First-principles data

With r2SCAN meta-GGA, we obtain for LaYNb2O8 (space group P2) (-0.75% biaxial strain in the (100) plane) (remark: doubtful: the result may have an error that comes from the set-up or the analysis) a longest distance from Nb to its first shell of neighbours of 2.264 Å.